With a collision-limit estimate on r2SCAN-D4//PBE0-D3(BJ), we obtain for the gas-phase reaction Al(dmap)3 → Al(dmap)2 + dmap (dmap: 1-dimethylamino-2-propoxo) (remark: not checked against measurements) a log10 of an upper bound on the high-pressure rate constant in s⁻¹ (200 °C) of -29.1, a log10 of an upper bound on the high-pressure rate constant in s⁻¹ (300 °C) of -20.2 and a log10 of an upper bound on the high-pressure rate constant in s⁻¹ (400 °C) of -14.0.
With r2SCAN on r2SCAN+rVV10 geometries, we obtain for the reaction Si-N + H2O → Si-OH + H-N of one molecule with one Si-N bond in amorphous SiOCN with 11% H (modelled as Si40O40N18C10H14) (at one 1.72 Å bond picked as typical, with the attacked Si bonded to 2 O and 2 N, and the leaving N to 3 Si at angles of 122° and 127° to the bond) (remark: barely checked against measurements; the glass is a bond-switching model; probably about 0.2 eV too low, to judge by coupled cluster on molecules; the attacked bond doesn't fully break) a transition-state energy (relative to the free gas and the empty glass) of 1.51 eV and an activation barrier (from the molecule's lowest state beside the bond) of 1.67 eV.